Computed values

Crystal  Symmetry  System  Theory  Remark  Result
wurtzite AlN  P63mc  B on Al's site next to a vacancy of N, charge 0, Cs symmetry, atom: the defect's B, with 3 N as neighbours  RPBE at r2SCAN's lattice  -  Einstein frequency along the stiffest axis (all other atoms fixed) 669 cm⁻¹
InGaZnO4 with an amorphous structure  -  O atom (bonded to 1 In, 2 Ga and 1 Zn; 2.62 Å from the defect) at interstitial H (charge +1; as a hydroxyl; nearest metals Ga at 2.3 Å, In at 2.5 Å, Zn at 2.5 Å, In at 2.8 Å and In at 3.4 Å)  LAK on r2SCAN geometries  such values missed their lab check; a learned potential made the glass; includes a lasting rearrangement of the glass  ¹⁷O QCC (C_Q) -3.86 MHz
single-layer TiOI2 with the NbOI2-type structure  -  nonpolar reference, at the polar phase's lattice  DFT (PBEsol)  not checked against measurements; rough, as the gap is nearly or fully closed; the gap closes away from the polar form, so it's sensitive to the k-mesh  energy relative to the polar phase 84.11 meV per 8-atom cell
rutile TiO2 with 5.2 substitutions per nm² (2 Br for one O) on its originally clean (110) facet  -  1.15 nm² slab cell  r2SCAN+rVV10  a rebuilt layer, which a real surface needn't reach; sensitive to the slab's thickness  mean Bader charge of added Br bonded to 2 Ti -0.53 e; mean Br-Ti bond distance for added Br coordinated to 2 Ti 2.589 Å
C  Fd-3m, No. 227  Mg(C)–Sn(C) center, charge +1, spin 1/2, about Cs symmetry, nucleus: C with 4 C at 1.52 to 1.55 Å, 2.37 Å from the atom with the most spin, mean of 4 alike  HSE06 hybrid DFT  -  smallest-magnitude principal component of the carbon-13 HFC tensor 5.18 MHz; intermediate-magnitude principal value of the ¹³C hyperfine tensor 5.30 MHz; principal ¹³C hyperfine coupling constant of largest magnitude 12.7 MHz; core-polarization correction to the ¹³C Fermi-contact hyperfine coupling -2.48 MHz
3-layer stack of α-In2Se3-type In2S3 (fourfold side down) in AbBcA BaAcB AbBcA stacking  -  site order: bottom to top, uppercase = anion  optB86b-vdW  not checked against measurements  unit-cell parameter frozen at the single-layer value 3.882 Å
short-circuited Mo(110)/wurtzite Al0.67Sc0.33N(0001)/Mo(110) capacitor  -  8 cation planes thick, ordered alloy with zigzag chains of the rarer cation, bcc Mo strained to fit the film, single domain, with Si in place of all the outermost cations at its top interface, polarized toward the top interface  LDA on r2SCAN+rVV10 geometries  not checked against measurements  out-of-plane electric field in the film (negative when opposite to the polarization) 5.1 MV/cm
wurtzite ZnO  -  Ga(Zn)–N(O) center, lowest-energy configuration for each charge state  HSE06 hybrid DFT  not checked against measurements  ΔE_f (q = 0) at a hydrostatic volume change ΔV/V_0 = -1.5% -6 meV; ΔE_f (q = 0) at a hydrostatic volume change ΔV/V_0 = +1.5% 6 meV; change in defect formation energy at -2% biaxial strain in the (001) plane for charge state 0 -6 meV; change in defect formation energy at +2% biaxial strain in the (001) plane for charge state 0 18 meV; formation energy at -1% strain under [100] uniaxial stress relative to the unstrained crystal, charge state 0, energetically most favourable orientation -2 meV; formation energy at +1% strain under [100] uniaxial stress relative to the unstrained crystal, charge state 0, energetically most favourable orientation 2 meV